crystal; method; remark; result
nickel monosilicide (011) [Pnma] on yttrium oxyfluoride (0001) [R-3m]; r²SCAN+rVV10 with HSE06 band edges; this method failed a lab check: a barrier's change between two metals on one substrate; "n-type Schottky barrier 1.97 eV; p-type Schottky barrier 4.69 eV"
rubidium telluride (111) [Fm-3m]/silicon(111) [Fd-3m] heterostructure; r²SCAN+rVV10 with HSE06 band edges; -; "Ev(Rb2Te) - Ev(Si) -0.478 eV; Ec(Rb2Te) - Ec(Si) 0.927 eV"